Crystal	Space group	Case	Method	Result
Hf2SnS3Se3	P3m1, No. 156	-3% (0001) biaxial strain	vdW-DF-C09	energy relative to the unstrained cell 20.16 meV/atom; mean in-plane stress, positive in tension -4.865 GPa
silver zinc phosphate (AgZnPO4)	I-4, No. 82	+1.6% (001) biaxial strain	PBEsol	energy relative to the unstrained cell 1.036 meV/atom; mean in-plane stress, positive in tension 0.805 GPa
cubic diamond (carbon)	-	uniaxial [111] strain of -2.4%	r2SCAN+D4	energy relative to the unstrained cell 13.18 meV/atom; uniaxial stress, positive in tension -32.04 GPa
rock-salt SnTe	Fm-3m	+2% biaxial strain in the (111) plane	PBEsol	energy relative to the unstrained cell 4.887 meV/atom; mean in-plane stress, positive in tension 1.327 GPa
SiGe	P-6m2	+1.2% shear strain between [0001] and [11-20]	GFN1-xTB (tight binding)	energy relative to the unstrained cell 0.326 meV/atom; shear stress 0.376 GPa
wurtzite InP	P63mc	-0.8% uniaxial strain along [11-20]	Vashishta (force field)	energy relative to the unstrained cell 0.418 meV/atom; uniaxial stress, positive in tension -0.648 GPa
CaF2	Fm-3m	+2% biaxial strain in the (110) plane	N12	energy relative to the unstrained cell 3.643 meV/atom; mean in-plane stress, positive in tension 2.738 GPa
Ga4BAs5	R3m, No. 160	uniaxial [11-20] strain of -0.5%	MACE-MPA-0 (machine-learned potential)	energy relative to the unstrained cell 0.162 meV/atom; uniaxial stress, positive in tension -0.476 GPa
LuScZnIn	I4/mmm, No. 139	+1.5% (110) biaxial strain	PET-MAD-S 1.6 (machine-learned potential)	energy relative to the unstrained cell 2.643 meV/atom; mean in-plane stress, positive in tension 1.320 GPa
InAl2N3	P3m1, No. 156	uniaxial [0001] strain of -1%	WC	energy relative to the unstrained cell 1.361 meV/atom; uniaxial stress, positive in tension -3.407 GPa
Ni6Ge2Si	P-62m, No. 189	-2% (0001) biaxial strain	PET-OMat-S (machine-learned potential)	energy relative to the unstrained cell -0.180 meV/atom; mean in-plane stress, positive in tension 0.060 GPa
Sr2CdO3	Imm2, No. 44	+1.6% (001) biaxial strain	PBEsol	energy relative to the unstrained cell 4.565 meV/atom; mean in-plane stress, positive in tension 2.885 GPa
Mg2SnS3O	Cm	+5.4% shear strain between [001] and [010]	PBEsol	energy relative to the unstrained cell 3.178 meV/atom; shear stress 0.888 GPa
Pb2Sn2Se2TeS	Cm, No. 8	uniaxial [010] strain of -1.6%	PET-OMAD-S (machine-learned potential)	energy relative to the unstrained cell 0.914 meV/atom; uniaxial stress, positive in tension -0.666 GPa
CoPt8	I4/mmm, No. 139	-0.75% (001) biaxial strain	SevenNet-0 (machine-learned potential)	energy relative to the unstrained cell 0.635 meV/atom; mean in-plane stress, positive in tension -0.887 GPa
MgCdZnO3	P3m1, No. 156	uniaxial [1-100] strain of -1.5%	PBEsol	energy relative to the unstrained cell 0.865 meV/atom; uniaxial stress, positive in tension -1.188 GPa
Ce2N2Se	P-3m1, No. 164	-2% (0001) biaxial strain	r2SCAN+rVV10+SOC	energy relative to the unstrained cell 11.29 meV/atom; mean in-plane stress, positive in tension -5.106 GPa
Y4FeRuNi2	I4/mmm	-1.5% biaxial strain in the (110) plane	PET-OMat-S (machine-learned potential)	energy relative to the unstrained cell 4.423 meV/atom; mean in-plane stress, positive in tension -2.519 GPa
germanium disulfide (GeS2)	I-42d, No. 122	(110) biaxial strain, ε∥ = +2.4%, ε⊥ = 0	r2SCAN	energy relative to the unstrained cell 5.316 meV/atom; mean in-plane stress, positive in tension 1.393 GPa
MgSc2GeO6	P-3m1, No. 164	-0.8% (0001) biaxial strain	rigid-ion Morse (force field)	energy relative to the unstrained cell 1.313 meV/atom; mean in-plane stress, positive in tension -2.190 GPa
Mg3Hf2TiIr3Ga3	Imm2, No. 44	(001) biaxial strain, ε∥ = +3.6%, ε⊥ = 0	vdW-DF2	energy relative to the unstrained cell 29.52 meV/atom; mean in-plane stress, positive in tension 7.115 GPa
In3Al2Sb2As3	R3m	-1% uniaxial strain along [1-100]	r2SCAN+D3(BJ)-ATM	energy relative to the unstrained cell 0.661 meV/atom; uniaxial stress, positive in tension -0.769 GPa
VFe4AlSi2	R-3m, No. 166	(10-10) biaxial strain, ε∥ = -2.25%, ε⊥ = 0	r2SCAN+rVV10	energy relative to the unstrained cell 23.25 meV/atom; mean in-plane stress, positive in tension -16.54 GPa
trirutile MgBi2O6	-	(001) biaxial strain, ε∥ = +1%, ε⊥ = 0	PET-OMat-S (machine-learned potential)	energy relative to the unstrained cell 1.965 meV/atom; mean in-plane stress, positive in tension 2.279 GPa